r2SCAN+rVV10 gives Cs2Au2ZrTe4 [C222] an electron m* (∥ a) of 0.37 m₀, an electron effective mass m_e* along the c direction of 0.53 m₀ and an effective mass of electrons along the crystallographic b axis of 1.8 m₀.
r2SCAN gives Mn2Co2Ni2InGa [P-4m2] a mean Bader effective charge Q_B of Mn of 0.56 e, a mean Bader effective charge Q_B of Co of -0.29 e, a mean Bader effective charge Q_B of Ni of -0.50 e, a mean Bader effective charge Q_B of In of 0.25 e and a mean Bader effective charge Q_B of Ga of 0.21 e.
r2SCAN+rVV10 predicts that C14H13AgF6N5P [P-1] has a CBM effective mass of 4.20 m₀.
r2SCAN shifted to the HSE06 gap gives Na2BaInF8 [P2/m] a long-wavelength index of refraction of 1.44, a high-frequency relative permittivity of 2.07, a refractive index at a wavelength of 589 nm of 1.46, a static electronic birefringence of 0.128, a birefringence at 589 nm of 0.150 and an Abbe number of 27.
r2SCAN gives the 119Sn Mössbauer spectrum of Ti5Rh6Sn [Immm] a δ(Sn) relative to CaSnO3 or SnO2 of 1.35 mm/s, a Sn quadrupole splitting of -0.36 mm/s, an electric field gradient V_zz at Sn of 3.94 ×10²¹ V/m² and an EFG asymmetry parameter η at the Sn site of 0.77.
r2SCAN gives Hf4ZnGa10Al [P4mm] an enthalpy of formation of -0.4 eV/atom.
r2SCAN gives MgVB4 [Immm] a mean atoms-in-molecules (AIM) basin volume for Mg of 4.5 Å^3, a mean atoms-in-molecules (AIM) basin volume for V of 9.1 Å^3 and a mean atoms-in-molecules (AIM) basin volume for B of 9.5 Å^3.
r2SCAN predicts that Hf3Ti2Cu3 [Immm] has an intraband plasma frequency of 2.30 eV, a r.m.s. Fermi speed of 1.88 ×10⁵ m/s, an electrical resistivity times electron MFP of 19.5 ×10⁻¹⁶ Ω m², a minimum plasma frequency of 2.02 eV, a highest plasma frequency ω_p in any direction of 2.57 eV and a ρλ product along the best axis of 17.0 ×10⁻¹⁶ Ω m².